Calculated properties

Task: estimate the optB88-vdW//rev-vdW-DF2 result for the reaction H2* → 2 H* on Ru(0001) precovered with 1.3 PhEt per nm² (1.59 nm² cell, PhEt: ethylbenzene) (remark: the same calculation in rev-vdW-DF2 missed its lab check on clean surfaces' barriers; the clean surface's cell may differ in width).
Answer: ΔE_TS relative to the clean surface (gas-phase reference for both) 0.06 eV